| Formula | Symmetry | System | Functional | Remark | Result |
|---|---|---|---|---|---|
| amorphous In-Ga-Zn oxide (In:Ga:Zn = 5:1:3) | - | O atom (bonded to 2 In and 1 Ga; 3.44 Å from the defect) at an O vacancy holding one H (charge +1; as H on metal; the missing O was bonded to 1 Ga and 2 Zn; nearest metals Ga at 1.9 Å, Zn at 2.0 Å, Zn at 2.3 Å, In at 3.0 Å and Ga at 3.4 Å) | HSE06 on r²SCAN geometries | such values missed their lab check; a learned potential made the glass; the sign means little, as η is near 1 | ¹⁷O C_Q -4.69 MHz |
| wurtzite GaN | P63mc | Al on Ga's site next to a vacancy of Ga, charge -2, spin 1/2, about C1 symmetry, nucleus: Ga with 4 N at 1.92 to 1.95 Å, 1.93 Å from the atom with the most spin | DD-PBE0 on HSE06 geometries | the isotropic part lacks core polarization | isotropic hyperfine parameter a(⁶⁹Ga) -92.2 MHz; anisotropic part (A∥ − a<sub>iso</sub>)/2 of the ⁶⁹Ga hyperfine interaction 3.16 MHz |
| orthorhombic (Pca2_1) ZrO<sub>2</sub>(001) ferroelectric capacitor with W(110) electrodes at zero bias | - | 8 cation planes thick, bcc W strained to fit the film, abrupt single-domain model, polarization counted from cubic fluorite, at the interface that the polarization points away from | r²SCAN+rVV10 | not checked against measurements | interlayer spacing between the last cation layer of the film and the first electrode layer 2.80 Å; first-layer buckling of the electrode 0.24 Å; net Bader charge on the half of the electrode adjacent to the interface 3.10 e/nm²; average net Bader charge of the outermost O in the film -1.25 e; greatest out-of-plane protrusion of the film's O atoms past its interfacial cation layer 1.41 Å |
| hydroxylated low-quartz SiO<sub>2</sub>(0001) with 9.7 geminal Si-OH per nm² | - | etch step (*O)2Si(OH)2 + HF(g) → (*O)SiF(OH)2 + *OH (HF breaking the Si-O back bond, with a neighbouring group of the surface as the proton's relay), 1.44 nm² cell | ωB97M-V//r²SCAN+rVV10 with a CCSD(T) cluster correction | not checked against measurements | binding energy of the reactant on the surface before reaction (negative if bound) -0.45 eV; reaction energy with the separated reactants as the zero of energy 0.54 eV |